Relaxed structures from a DFT study of interstitial Na at the 30° Shockley partial in Si (Fd-3m)

They can include metastable forms and reference structures, such as a clean host or a free molecule. Learned potentials proposed many of the starting structures, and made any amorphous part.

The defect in the dipole's cell (NaSi576), relaxed in r2SCAN:
577
Lattice="20.5541 -18.8822 0.9265 19.5229 18.8822 -0.7957 0 0 15.3992" pbc="T T T"
Si 11.992 9.027 -0.318
Si 27.566 9.824 -0.268
Si 16.497 5.888 -0.154
Si 25.376 6.674 -0.185
Si 25.36 9.022 -0.19
Si 14.231 9.809 -0.205
Si 14.258 12.177 -0.182
Si 21.013 2.741 -0.053
Si 16.549 3.531 -0.087
Si 23.22 3.533 -0.081
Si 23.167 5.885 -0.134
Si 18.721 6.668 -0.129
Si 18.704 9.025 -0.143
Si 20.927 9.808 -0.139
Si 20.938 12.164 -0.108
Si 23.158 12.949 -0.134
Si 16.5 12.951 -0.117
Si 23.195 15.305 -0.065
Si 16.561 15.309 -0.041
Si 18.802 16.106 -0.017
Si 12.383 -0.414 0.145
Si 18.915 -0.4 0.081
Si 14.554 0.387 0.072
Si 21.119 0.388 0.058
Si 12.427 -2.781 0.27
Si 25.759 -2.753 0.255
Si 28.089 -6.661 0.405
Si 10.29 -6.036 0.437
Si 10.288 -3.727 0.439
Si 30.326 -3.441 0.445
Si 30.325 -5.837 0.504
Si 8.05 -6.726 0.555
Si 5.879 -2.774 0.672
Si 32.606 -2.73 0.838
Si 5.955 -0.394 0.851
Si 3.791 0.408 0.942
Si 39.55 -0.408 1.068
Si 37.358 0.4 1.124
Si 4.068 2.763 1.166
Si 6.337 3.528 1.247
Si 6.381 5.892 1.323
Si 32.886 -0.406 1.365
Si 33.121 3.613 1.437
Si 33.138 5.952 1.481
Si 8.63 6.646 1.521
Si 28.697 6.716 1.605
Si 28.689 9.056 1.627
Si 10.876 9.838 1.58
Si 9.189 -0.626 1.721
Si 10.952 2.691 1.682
Si 30.913 2.885 1.681
Si 13.135 5.877 1.68
Si 26.5 5.898 1.726
Si 15.355 9.03 1.734
Si 24.251 9.801 1.745
Si 24.342 2.747 1.842
Si 13.175 3.514 1.763
Si 26.541 3.545 1.776
Si 19.838 5.882 1.804
Si 15.365 6.668 1.755
Si 22.054 6.667 1.792
Si 22.034 9.019 1.782
Si 17.587 9.809 1.779
Si 24.254 12.15 1.772
Si 17.607 12.168 1.81
Si 19.836 12.953 1.826
Si 28.849 -0.373 1.939
Si 24.474 0.394 1.935
Si 17.677 2.743 1.859
Si 19.893 3.528 1.862
Si 19.889 15.31 1.9
Si 22.114 16.107 1.883
Si 15.599 -0.403 2.044
Si 22.269 -0.402 1.973
Si 11.249 0.366 2.042
Si 17.803 0.39 2.003
Si 17.966 -16.114 2.096
Si 20.193 -15.319 2.08
Si 20.181 -3.537 2.117
Si 15.73 -2.756 2.133
Si 22.398 -2.754 2.121
Si 20.244 -12.962 2.153
Si 15.828 -12.156 2.207
Si 22.474 -12.179 2.171
Si 15.826 -9.807 2.232
Si 22.492 -9.82 2.201
Si 18.043 -9.027 2.196
Si 24.725 -9.042 2.249
Si 18.021 -6.674 2.184
Si 24.714 -6.679 2.227
Si 13.575 -5.907 2.246
Si 20.238 -5.892 2.175
Si 13.531 -3.555 2.197
Si 26.904 -3.527 2.221
Si 11.389 -9.065 2.348
Si 26.945 -5.89 2.304
Si 9.172 -2.886 2.331
Si 29.129 -2.703 2.304
Si 29.202 -9.854 2.404
Si 11.378 -6.726 2.373
Si 30.922 0.613 2.385
Si 31.45 -6.661 2.464
Si 6.943 -5.956 2.499
Si 6.963 -3.618 2.547
Si 33.7 -5.913 2.664
Si 33.75 -3.55 2.748
Si 7.259 0.363 2.7
Si 36.016 -2.777 2.82
Si 2.719 -0.407 2.86
Si 0.529 0.399 2.913
Si 36.309 -0.424 3.051
Si 34.159 0.399 3.19
Si 7.481 2.703 3.155
Si 34.207 2.78 3.317
Si 32.029 6.719 3.425
Si 9.751 3.431 3.539
Si 9.755 5.822 3.479
Si 29.788 6.031 3.542
Si 11.992 9.027 3.533
Si 29.774 3.722 3.556
Si 11.989 6.647 3.579
Si 14.23 9.81 3.649
Si 27.58 9.811 3.58
Si 14.317 2.733 3.728
Si 27.638 2.773 3.706
Si 16.491 5.883 3.696
Si 23.176 5.885 3.713
Si 18.716 6.667 3.721
Si 25.387 6.677 3.661
Si 18.703 9.024 3.706
Si 25.366 9.026 3.657
Si 20.927 9.809 3.71
Si 14.254 12.179 3.676
Si 20.944 12.166 3.739
Si 16.496 12.952 3.739
Si 23.167 12.952 3.713
Si 27.693 0.409 3.826
Si 21.021 2.743 3.794
Si 16.541 3.525 3.764
Si 23.228 3.532 3.766
Si 16.551 15.311 3.82
Si 23.216 15.309 3.78
Si 18.791 16.105 3.84
Si 18.955 -0.397 3.919
Si 25.523 -0.4 3.903
Si 21.157 0.39 3.895
Si 21.279 -16.116 3.998
Si 16.893 -15.308 4.048
Si 23.522 -15.323 4.024
Si 19.06 -2.751 4.031
Si 14.442 0.384 3.952
Si 16.924 -12.953 4.114
Si 23.58 -12.964 4.099
Si 19.144 -12.17 4.088
Si 19.151 -9.814 4.118
Si 21.375 -9.034 4.123
Si 21.356 -6.678 4.108
Si 16.908 -5.893 4.11
Si 23.582 -5.899 4.136
Si 16.853 -3.541 4.057
Si 23.527 -3.543 4.068
Si 12.42 -2.777 4.128
Si 25.746 -2.746 4.107
Si 12.23 -0.431 4.051
Si 25.822 -12.19 4.165
Si 12.511 -9.831 4.245
Si 25.847 -9.823 4.187
Si 14.717 -9.029 4.167
Si 14.698 -6.68 4.16
Si 28.087 -9.042 4.302
Si 28.093 -6.663 4.254
Si 10.247 -5.915 4.294
Si 10.229 -3.554 4.303
Si 30.344 -3.456 4.29
Si 8.047 -6.724 4.405
Si 30.332 -5.844 4.352
Si 5.92 -2.793 4.514
Si 6.134 -0.431 4.639
Si 32.628 -2.739 4.664
Si 3.926 0.39 4.747
Si 30.938 0.613 4.805
Si 39.505 -0.41 4.961
Si 37.317 0.397 5.031
Si 4.087 2.754 5.005
Si 32.993 -0.412 5.059
Si 6.35 3.517 5.08
Si 6.389 5.885 5.164
Si 33.135 3.623 5.26
Si 33.143 5.959 5.327
Si 30.933 2.882 5.382
Si 8.634 6.643 5.366
Si 10.876 9.839 5.431
Si 10.924 2.677 5.547
Si 13.126 5.866 5.533
Si 28.689 6.729 5.5
Si 28.687 9.065 5.501
Si 13.16 3.499 5.617
Si 26.527 3.555 5.629
Si 26.492 5.906 5.584
Si 15.359 6.659 5.606
Si 22.056 6.667 5.637
Si 15.354 9.022 5.583
Si 22.034 9.019 5.629
Si 17.587 9.804 5.629
Si 24.249 9.799 5.593
Si 24.25 12.147 5.626
Si 28.962 -0.368 5.688
Si 17.681 2.744 5.705
Si 24.333 2.748 5.7
Si 19.895 3.529 5.708
Si 19.84 5.883 5.651
Si 17.611 12.163 5.658
Si 19.841 12.951 5.674
Si 19.897 15.308 5.744
Si 22.125 16.107 5.725
Si 15.632 -0.403 5.849
Si 22.243 -0.402 5.849
Si 17.827 0.392 5.824
Si 24.437 0.395 5.821
Si 20.189 -15.317 5.938
Si 17.962 -16.115 5.958
Si 20.241 -12.96 6.007
Si 22.471 -12.175 6.024
Si 18.044 -9.025 6.048
Si 18.019 -6.673 6.038
Si 20.236 -5.892 6.027
Si 13.538 -3.558 6.045
Si 20.178 -3.538 5.969
Si 15.736 -2.757 5.975
Si 22.393 -2.754 5.973
Si 11.095 0.346 5.992
Si 15.831 -12.151 6.052
Si 15.828 -9.804 6.083
Si 22.492 -9.816 6.052
Si 24.726 -9.036 6.1
Si 24.718 -6.673 6.076
Si 13.58 -5.91 6.089
Si 26.914 -3.515 6.065
Si 29.15 -2.696 6.136
Si 11.389 -9.066 6.173
Si 11.382 -6.73 6.173
Si 26.952 -5.882 6.15
Si 29.203 -9.856 6.253
Si 31.446 -6.661 6.318
Si 9.146 -2.875 6.309
Si 6.937 -5.959 6.353
Si 6.946 -3.622 6.426
Si 33.691 -5.903 6.52
Si 33.734 -3.535 6.605
Si 35.996 -2.768 6.678
Si 2.783 -0.407 6.661
Si 0.591 0.398 6.728
Si 7.094 0.392 6.654
Si 36.169 -0.405 6.937
Si 9.145 -0.622 6.965
Si 7.451 2.721 7.025
Si 33.968 0.422 7.055
Si 34.165 2.785 7.166
Si 9.747 5.827 7.333
Si 32.029 6.723 7.271
Si 9.736 3.439 7.395
Si 29.834 3.566 7.37
Si 29.825 5.923 7.381
Si 11.985 6.646 7.429
Si 11.992 9.025 7.381
Si 27.564 9.828 7.431
Si 27.648 2.772 7.542
Si 16.497 5.887 7.546
Si 25.373 6.678 7.513
Si 25.358 9.025 7.509
Si 14.231 9.808 7.496
Si 14.258 12.176 7.519
Si 27.82 0.425 7.611
Si 14.331 2.733 7.574
Si 21.01 2.742 7.645
Si 16.549 3.531 7.612
Si 23.215 3.535 7.617
Si 23.165 5.887 7.565
Si 18.722 6.668 7.571
Si 18.705 9.024 7.557
Si 20.928 9.807 7.56
Si 20.939 12.163 7.592
Si 23.159 12.949 7.566
Si 16.5 12.951 7.582
Si 23.196 15.304 7.635
Si 25.615 -0.397 7.721
Si 16.56 15.31 7.658
Si 18.803 16.106 7.683
Si 21.295 -16.116 7.842
Si 12.383 -0.414 7.845
Si 18.912 -0.399 7.779
Si 14.555 0.387 7.771
Si 21.114 0.388 7.754
Si 16.868 -15.315 7.9
Si 23.535 -15.325 7.865
Si 23.586 -12.966 7.943
Si 19.137 -12.173 7.94
Si 16.844 -3.539 7.909
Si 23.531 -3.537 7.915
Si 19.052 -2.752 7.883
Si 16.914 -12.957 7.965
Si 25.829 -12.196 8.01
Si 19.151 -9.816 7.968
Si 25.849 -9.827 8.035
Si 14.711 -9.032 8.017
Si 21.375 -9.033 7.974
Si 14.687 -6.683 8.012
Si 21.359 -6.676 7.958
Si 16.899 -5.893 7.962
Si 23.585 -5.895 7.985
Si 12.427 -2.781 7.97
Si 25.755 -2.745 7.951
Si 12.496 -9.814 8.095
Si 28.089 -6.663 8.104
Si 10.29 -6.035 8.137
Si 10.288 -3.727 8.139
Si 30.326 -3.449 8.142
Si 28.087 -9.044 8.151
Si 30.324 -5.84 8.204
Si 8.049 -6.724 8.254
Si 5.88 -2.775 8.372
Si 32.597 -2.723 8.527
Si 5.956 -0.395 8.553
Si 3.792 0.408 8.645
Si 39.555 -0.409 8.772
Si 37.364 0.398 8.826
Si 4.069 2.762 8.866
Si 6.337 3.527 8.947
Si 32.833 -0.384 8.977
Si 6.38 5.891 9.023
Si 33.117 3.614 9.128
Si 33.136 5.952 9.176
Si 8.629 6.645 9.22
Si 30.903 2.893 9.328
Si 28.691 6.727 9.301
Si 28.686 9.063 9.328
Si 10.877 9.836 9.279
Si 9.19 -0.626 9.421
Si 10.952 2.691 9.382
Si 13.136 5.877 9.38
Si 26.495 5.907 9.425
Si 15.355 9.029 9.434
Si 24.251 9.801 9.445
Si 24.335 2.749 9.54
Si 13.175 3.514 9.462
Si 26.529 3.556 9.466
Si 19.838 5.882 9.504
Si 15.365 6.667 9.456
Si 22.054 6.667 9.493
Si 22.035 9.019 9.482
Si 17.588 9.809 9.479
Si 24.254 12.15 9.473
Si 17.607 12.168 9.51
Si 19.836 12.953 9.526
Si 28.812 -0.387 9.601
Si 24.457 0.396 9.624
Si 17.677 2.743 9.56
Si 19.893 3.528 9.562
Si 19.889 15.31 9.6
Si 22.114 16.106 9.584
Si 15.6 -0.402 9.744
Si 22.259 -0.401 9.67
Si 11.25 0.365 9.742
Si 17.804 0.39 9.704
Si 17.969 -16.115 9.796
Si 20.195 -15.319 9.78
Si 20.18 -3.537 9.816
Si 15.73 -2.756 9.833
Si 22.396 -2.753 9.819
Si 20.244 -12.963 9.853
Si 15.826 -12.155 9.904
Si 22.474 -12.18 9.871
Si 15.826 -9.807 9.931
Si 22.491 -9.82 9.901
Si 18.043 -9.027 9.896
Si 24.724 -9.043 9.948
Si 18.02 -6.674 9.884
Si 24.711 -6.681 9.926
Si 13.575 -5.907 9.946
Si 20.238 -5.892 9.874
Si 13.532 -3.554 9.897
Si 26.898 -3.53 9.916
Si 30.876 0.619 9.864
Si 11.388 -9.063 10.048
Si 26.942 -5.893 10.002
Si 9.173 -2.886 10.031
Si 29.122 -2.709 9.995
Si 29.202 -9.855 10.103
Si 11.379 -6.725 10.073
Si 31.45 -6.664 10.162
Si 6.943 -5.957 10.2
Si 6.964 -3.619 10.248
Si 33.697 -5.907 10.361
Si 33.743 -3.542 10.436
Si 7.26 0.363 10.401
Si 36.011 -2.775 10.516
Si 2.72 -0.408 10.562
Si 0.529 0.398 10.615
Si 36.283 -0.421 10.74
Si 34.119 0.389 10.836
Si 7.482 2.704 10.855
Si 34.201 2.768 11.003
Si 32.029 6.717 11.121
Si 9.752 3.431 11.239
Si 29.767 3.728 11.21
Si 9.755 5.822 11.179
Si 29.785 6.035 11.234
Si 11.992 9.028 11.233
Si 11.989 6.647 11.278
Si 14.229 9.813 11.348
Si 27.58 9.811 11.283
Si 14.317 2.733 11.428
Si 27.63 2.785 11.391
Si 16.492 5.883 11.396
Si 23.176 5.886 11.415
Si 18.717 6.666 11.422
Si 25.386 6.678 11.362
Si 18.704 9.024 11.406
Si 25.366 9.027 11.359
Si 20.927 9.808 11.41
Si 14.252 12.183 11.373
Si 20.945 12.165 11.439
Si 16.494 12.953 11.437
Si 23.167 12.951 11.414
Si 27.654 0.421 11.47
Si 21.021 2.743 11.495
Si 16.542 3.525 11.465
Si 23.228 3.533 11.467
Si 16.549 15.312 11.514
Si 23.217 15.308 11.48
Si 18.789 16.106 11.539
Si 18.955 -0.397 11.621
Si 25.498 -0.403 11.592
Si 21.158 0.391 11.597
Si 21.279 -16.116 11.698
Si 16.887 -15.312 11.742
Si 23.522 -15.323 11.724
Si 19.06 -2.751 11.731
Si 14.443 0.384 11.652
Si 16.921 -12.956 11.811
Si 23.579 -12.964 11.799
Si 19.141 -12.172 11.787
Si 19.15 -9.816 11.817
Si 21.374 -9.035 11.823
Si 21.354 -6.679 11.808
Si 16.908 -5.894 11.81
Si 23.58 -5.9 11.835
Si 16.853 -3.541 11.757
Si 23.523 -3.544 11.766
Si 12.42 -2.777 11.828
Si 25.742 -2.747 11.803
Si 12.231 -0.431 11.751
Si 25.822 -12.191 11.865
Si 12.511 -9.833 11.944
Si 25.847 -9.823 11.887
Si 14.717 -9.029 11.866
Si 14.698 -6.681 11.859
Si 28.086 -9.044 12.001
Si 28.091 -6.664 11.952
Si 10.247 -5.915 11.994
Si 30.33 -5.848 12.048
Si 10.229 -3.554 12.003
Si 30.341 -3.462 11.979
Si 8.047 -6.725 12.108
Si 5.92 -2.793 12.215
Si 6.135 -0.432 12.339
Si 30.895 0.61 12.284
Si 32.621 -2.737 12.357
Si 3.927 0.39 12.448
Si 32.954 -0.399 12.722
Si 39.493 -0.409 12.659
Si 37.299 0.398 12.719
Si 4.087 2.754 12.705
Si 6.35 3.517 12.78
Si 33.134 3.611 12.947
Si 6.389 5.886 12.864
Si 30.923 2.876 13.024
Si 33.141 5.95 13.022
Si 8.634 6.644 13.066
Si 10.876 9.839 13.131
Si 10.924 2.677 13.247
Si 13.126 5.867 13.233
Si 28.693 6.72 13.2
Si 28.689 9.058 13.203
Si 28.912 -0.388 13.298
Si 13.16 3.499 13.317
Si 26.532 3.552 13.326
Si 26.494 5.904 13.285
Si 15.359 6.66 13.305
Si 22.056 6.666 13.339
Si 15.353 9.023 13.281
Si 22.034 9.018 13.33
Si 17.587 9.805 13.328
Si 24.25 9.799 13.294
Si 24.25 12.147 13.327
Si 17.682 2.744 13.406
Si 24.336 2.748 13.401
Si 19.896 3.529 13.409
Si 19.84 5.883 13.351
Si 17.61 12.164 13.356
Si 19.84 12.952 13.373
Si 19.895 15.309 13.442
Si 22.124 16.107 13.423
Si 15.633 -0.404 13.55
Si 17.828 0.392 13.525
Si 24.442 0.395 13.524
Si 20.185 -15.319 13.637
Si 22.247 -0.403 13.553
Si 17.955 -16.115 13.654
Si 20.239 -12.962 13.706
Si 15.829 -12.155 13.749
Si 22.47 -12.176 13.724
Si 18.043 -9.027 13.747
Si 18.019 -6.674 13.738
Si 20.236 -5.893 13.727
Si 13.538 -3.558 13.745
Si 20.178 -3.538 13.669
Si 15.736 -2.757 13.675
Si 22.394 -2.755 13.674
Si 11.095 0.346 13.692
Si 15.826 -9.806 13.781
Si 22.49 -9.816 13.751
Si 24.725 -9.037 13.8
Si 24.716 -6.675 13.775
Si 13.58 -5.91 13.789
Si 26.951 -5.886 13.849
Si 26.909 -3.519 13.761
Si 29.145 -2.702 13.822
Si 11.389 -9.068 13.873
Si 11.382 -6.731 13.874
Si 29.203 -9.856 13.952
Si 31.445 -6.66 14.016
Si 9.146 -2.874 14.009
Si 6.937 -5.96 14.054
Si 6.946 -3.623 14.126
Si 33.69 -5.9 14.219
Si 33.731 -3.53 14.301
Si 35.995 -2.773 14.376
Si 2.779 -0.406 14.358
Si 0.585 0.399 14.423
Si 7.095 0.392 14.354
Si 36.162 -0.412 14.632
Si 9.145 -0.622 14.664
Si 7.452 2.722 14.724
Si 33.956 0.413 14.759
Si 34.158 2.783 14.866
Na 30.901 0.639 15.038
Si 9.747 5.828 15.032
Si 32.038 6.719 14.97
Si 9.736 3.44 15.095
Si 29.845 3.552 15.075
Si 29.837 5.916 15.082
Si 11.985 6.647 15.129
Si 27.652 2.764 15.241
Si 27.83 0.412 15.306
Si 14.331 2.734 15.274
Si 25.619 -0.407 15.426
Si 21.292 -16.116 15.541
Si 16.864 -15.316 15.598
Si 23.533 -15.325 15.564
Si 23.585 -12.965 15.642
Si 19.135 -12.175 15.639
Si 16.845 -3.539 15.609
Si 23.531 -3.539 15.616
Si 19.053 -2.752 15.583
Si 16.911 -12.958 15.664
Si 25.828 -12.196 15.709
Si 19.149 -9.818 15.668
Si 25.849 -9.826 15.734
Si 14.712 -9.033 15.717
Si 21.375 -9.034 15.673
Si 14.687 -6.684 15.712
Si 21.359 -6.677 15.657
Si 16.899 -5.893 15.662
Si 23.586 -5.896 15.685
Si 12.497 -9.816 15.794
Si 28.088 -9.042 15.85
